DFT results

At the r2SCAN+rVV10 level, the reaction O-H* + Al(OiPr)3 → O-Al(OiPr)2* + iPrOH (first ligand exchange) on α-Al2O3(0001), hydroxylated, 15.3 bridging OH groups/nm² (1.37 nm² surface cell) (remark: this method missed its lab check on barriers; other bonds change too) shows an overall activation energy, largest rise from any state to a later one, with desorption included of 1.42 eV.

At the r2SCAN on HSE06 geometries level, a chromium interstitial in diamond cubic silicon (charge +1, spin 5/2, about Td symmetry, nucleus: Si with 4 Si at 2.36 Å, 6.09 Å from the atom with the most spin, mean of 24 alike) shows a Voronoi spin population of the atom of 0.005 electrons.